First-principles data

Crystal & Space group & Case & Theory & Result & observed \\
\hline
K$_2$MgCrF$_6$ & I4/mmm & under 2.5 GPa pressure & PBE & unit-cell parameter a 5.630 Å; c-axis lattice parameter 8.698 Å; theoretical density 3.235 g cm⁻³; average nearest-neighbor distance 2.145 Å; shortest Mg–X distance (X in the first shell) 1.963 Å; first-shell Mg bond distance (max.) 1.998 Å & - \\
ordered Sn$_{0.5}$Ge$_2$Si$_{0.5}$N$_4$ & R3m & - & PBEsol & unit-cell parameter a 5.876 Å; c-axis lattice parameter 14.34 Å; theoretical density 6.380 g cm⁻³; average nearest-neighbor distance 1.929 Å & - \\
ordered Ta$_{0.5}$Nb$_{0.5}$Co$_3$ & P$\bar{6}$m2 & (0001) biaxial strain, ε = +2.4% & PBEsol & unit-cell parameter a 5.231 Å; c-axis lattice parameter 4.045 Å; theoretical density 10.87 g cm⁻³; average nearest-neighbor distance 2.493 Å; shortest Nb–X distance (X in the first shell) 2.575 Å; first-shell Nb bond distance (max.) 2.617 Å & - \\
rutile NbO2 & P42/mnm & - & PBEsol & unit-cell parameter a 4.921 Å; c-axis lattice parameter 2.883 Å; theoretical density 5.941 g cm⁻³; average nearest-neighbor distance 2.010 Å & a = 4.846, c = 3.031 Å (rutile, high-temperature form), density = 5.9 g/cm³ (rutile type) \\